Simulation summary

Formula	Space group	Case	Theory	Remark	E_form [eV atom⁻¹]
In2Al5As4Sb3	R3m	-	N12	doubtful: it includes the strain energy of another functional's geometry	-0.12
Ti2Ni4CdGa	P4/mmm	-	r²SCAN	-	-0.24
ZrAuAl	Imma	-	LDA	doubtful: it includes the strain energy of another functional's geometry	-0.63
Hf8Pd4As3P	Cm	-	GGA-PBEsol	-	-0.86
Ga3AlN2As2	Pm	-	PET-MAD-S 1.6 (machine-learned potential)	-	-0.31
VIr4Co3	I4/mmm	-	r²SCAN	doubtful	-0.17
Pt3Ti2CuAl6	Cmmm	-	vdW-DF-C09	-	-0.66
Ta3W4	I4/mmm	-	GGA-PBEsol	-	-0.11
Ta5Fe	Cmmm	FM	GGA-PBEsol	-	-0.02
Fe4Pt3Ni	Pmmm	-	r²SCAN	-	-0.29
tetradymite (Bi2Te2S)	-	-	optB88-vdW	doubtful: it includes the strain energy of another functional's geometry	-0.36
Sr2SnIrO6	C2/m	-	BEEF-vdW	doubtful: it includes the strain energy of another functional's geometry	-1.91
Mo2NbSe2Te4	P3m1	-	r2SCAN+rVV10	-	-0.52
SnSiS2Se2	C2/m	-	rev-vdW-DF2	-	-0.39
TiNi5As	P4/mmm	-	GGA-PBEsol	-	-0.37
ZnAs2Te	R3m	-	BEEF-vdW	-	-0.09
WNi2Ga	P4/mmm	-	RPA@r2SCAN	-	-0.13
InAl2NSb2	Cm	-	GGA-PBEsol	-	-0.24
Li4SiGeS6	P1	-	AM05	-	-1.03
MgZnPbCrO6	R3	-	LDA	doubtful: it includes the strain energy of another functional's geometry	-1.92
La3Cu4In4	I-43m	-	GGA-PBEsol	-	-0.31
FeCuGe	Cmcm	-	GGA-PBEsol	-	0.03
Ti4VN4	I4/m	-	RPA@r2SCAN	-	-1.56
Mg8Ag6AlSn	I4/mmm	-	TM	doubtful: it includes the strain energy of another functional's geometry	-0.13